Computed values

Y4MnFe3Si4 in P-4m2; DFT (PBEsol); magnetization M 0.19 μB per atom
Pb3Si in P3m1; PET-MAD-S 1.6 (machine-learned potential); formation enthalpy 0.35 eV/atom
YGa2Al3N6 in P3m1; DFT-LDA; me* 0.27 m₀
Rb4PtPdC4 in P-3m1, +1.5% biaxial strain in the (0001) plane; DFT (PBEsol); strain perpendicular to the (0001) plane -0.094 %